Simulation summary

According to r²SCAN, Rb₄HClBr₂ (P2/m) has a θ_D from the mean sound velocity of 155.2 K. According to PBEsol, Sr2Cu2GaGe3 (Amm2) has a θ_D from the mean sound velocity of 309.6 K. At the PBEsol level, Rb₂AsGeH (P2₁/m) shows a θ_D from the mean sound velocity of 172.2 K. According to r²SCAN, RbIrS2 (P-3m1) has a θ_D from the mean sound velocity of 302.5 K. According to PBEsol, ZnAt₂ (I4̄2d) has a θ_D from the mean sound velocity of 95.37 K. At the PBEsol level, GaAl₃Os₂ (C2) shows a θ_D from the mean sound velocity of 457.3 K and an orientationally averaged effective hole mass (harmonic average) of 0.185 m₀. According to PBEsol, Ru₃Ni₂Sc₆ (Immm) has a θ_D from the mean sound velocity of 359.1 K. According to r²SCAN, LuC2 (C2/c) has a θ_D from the mean sound velocity of 340.4 K.